Calculated properties

amorphous InGaZnO_x (In/Ga/Zn molar ratio 1/3/6), 11 O atoms (those within 4 Å of the defect) at interstitial H (charge -1; as H on metal; nearest metals Ga at 1.6 Å, Ga at 2.0 Å, Ga at 2.9 Å, In at 3.0 Å and Zn at 3.3 Å) by r2SCAN (remark: not checked against measurements; a learned potential made the glass; usually not the lowest form at this charge; without the cell's charged background, about 0.2 eV higher per unit of positive charge) → mean O 1s binding energy shift in the initial-state approximation, relative to the same atoms without the defect -0.12 eV
amorphous In-Ga-Zn oxide (In:Ga:Zn = 3:1:1), Zn atom (bonded to 3 O; to 4 O without the defect; 2.29 Å from the defect) at an O vacancy holding one H (charge -1; as H on metal; the missing O was bonded to 2 In and 2 Zn; nearest metals Zn at 1.9 Å, In at 2.2 Å, In at 2.3 Å, Zn at 2.3 Å and Zn at 3.0 Å) by r2SCAN (remark: not checked against measurements; a learned potential made the glass; it may ionize in a larger cell; metals trap two of the electrons, and in HSE06 such forms are almost never as stable as charge +1; without the cell's charged background, about 0.2 eV higher per unit of positive charge; with the core hole its sign may differ) → Zn 1s XPS binding energy shift (initial-state approximation) referenced to the mean of all Zn sites in the defect-free film 0.61 eV, initial-state Zn 1s core-level binding energy shift relative to the same atom in the defect-free structure 0.68 eV
monoclinic zirconium dioxide (P21/c), substitutional F impurity at the O site neighboring a substitutional Sr impurity at the Zr site, charge 0, spin 1/2, on the O site with 3 Zr at a mean 2.09 Å, about C1 symmetry by DD-PBE0 on HSE06 geometries (remark: this charge is never the stable one) → total spin-up minus spin-down population of the F atoms 0.00 electrons, total spin-up minus spin-down population of the O atoms 1.01 electrons, total spin-up minus spin-down population of the Sr atoms 0.02 electrons, total spin-up minus spin-down population of the Zr atoms -0.03 electrons
the reaction CCCHO* → HCO* + C2* on Ir(100) by optB88-vdW//rev-vdW-DF2 (remark: not checked against measurements) → surface reaction energy ΔE, each adsorbate in its own cell 0.06 eV